Computed values

With PBEsol ΔSCF on r2SCAN+rVV10 geometries, we obtain for a surface In atom (bonded to 5 O, and to O of the adsorbate; 1.4 Å below the adsorbate-free surface's top heavy atom; one of 2 alike) beside the adsorbed product of the step OH* + HCOOH → O2CH* + H2O on hydroxylated (111)-oriented slab of bixbyite In2O3 with 3.4 bridged OH groups per nm² (areal coverage of 0.56 per square nanometer) (remark: the product may have lower forms) an In 3d5/2 core-level shift with respect to the substrate line of 0.15 eV. With LDA, we obtain for a heterobilayer of antiparallel GaSe-type AlSe stacked on HfSe2 in the AbC AccA configuration (anion positions in capital letters, lowest plane first, strained to remove the lattice mismatch) (remark: not checked against measurements) a calculated energy gap of 0.3 eV. Calculations on a S-vacancy complex in germanium (at the measured lattice, charge -1, spin 1/2, about Cs symmetry, nucleus: Ge with 4 Ge at 2.45 to 2.46 Å, 4.33 Å from the atom with the most spin, mean of 2 alike) with PBEsol on HSE06 geometries (remark: probably depends on the cell's size; sensitive to the k-mesh; the isotropic part lacks core polarization) yield a ⁷³Ge isotropic HF parameter a of -3.63 MHz and a b(⁷³Ge) (hyperfine tensor with A∥ = a + 2b) of -0.91 MHz. Calculations on the •Si≡Si_2O defect in the near-interface region of HfO2/SiO2 on (001)-oriented Si (structural model 2) (0.5 Å into the Si from interface 1, the upper (001) face of Si against SiO2, total charge 0, reaction: Si• + NH3 → Si-NH2 + H) with r2SCAN+rVV10 (remark: one path at one site in one model; the bonds that change differ from those named; the released atom ends up bonded, not free; not checked against measurements) yield an energy at the top of the minimum-energy path relative to the unreacted neutral dangling bond and isolated NH3 of -0.42 eV and an EFS relative to neutral DB + NH3(g) of -1.84 eV. Calculations on F on O's site next to Ta on Hf's site in HfZrO4 [Pc] (polar orthorhombic phase, Hf and Zr in alternate (001) planes, charge -1, spin 1/2, on the O site with 2 Hf and 2 Zr at a mean 2.19 Å, about C1 symmetry, nucleus: Hf with 7 O at 2.09 to 2.29 Å, 3.32 Å from the atom with the most spin) with HSE06 (remark: this charge is never the stable one) yield a ∫(ρ↑ − ρ↓) dV over the atom's Voronoi cell of 0.039 electrons, a local p-channel spin population (PAW-sphere projection) of 0.001 electrons and an integrated d spin density inside the atomic PAW sphere of 0.027 electrons. With ωB97M-V/C-PCM//B3LYP-D4, we obtain for HCl attack on a Ti(OH)F2-OTi(OH)3 cluster representing TiO2 with Ti–O bond rupture in aqueous medium (via initial addition of the incoming ligand to the metal, 1 M etchant as a preformed complex, 3 added explicit waters) (remark: this method missed its lab check; the vibrations don't confirm a saddle; the metal has fewer neighbors than in many solids, so may react far more easily than its film; the metal may hold too few waters; ωB97M-V's barriers on metals are below measured ones; forms with a further bridge, which can be much lower, were left out) a maximum Gibbs energy rise from the reactants or any on- or off-path minimum to a later transition state at 25 °C of 54.9 kJ mol⁻¹ and a log10 of the reaction rate per bond in 1/s from the Eyring equation at 25 °C with the preassociated etchant complex at 1 M of 3.2. With rev-vdW-DF2, we obtain for SiH4* → SiH3* + H* on acac-precovered Mo(110) (1.7 acac/nm²) (1.75 nm² cell, acac: acetylacetonate) (remark: this method missed its lab check on clean surfaces' barriers; the search may have missed a lower arrangement of the layer; no saddle, as the path falls straight to the products; the top lies below the separated reactants or products) a highest energy on the proposed pathway, relative to the vapour-phase reactant of -2.32 eV. With r2SCAN, we obtain for F-43m GaAs containing 3.4×10²⁰ cm⁻³ of Zr_Ga defects (1.56% of Ga sites) (neutral dopants arranged periodically, fixed undoped r2SCAN cell, without spin-orbit interaction) (remark: the same calculation in HSE06 missed its lab check; dopant states pin the Fermi level, so the carrier count is an estimate) a Burstein–Moss shift of the undoped host at the same electron concentration in the rigid-band approximation of 0.193 eV, an electron optical mass (pristine host, rigid-band model, same carrier concentration) of 0.104 m_0 and an unscreened intraband plasma energy ħω_p of the dopant-free host with the Fermi level rigidly shifted to the same electron density of 0.302 eV.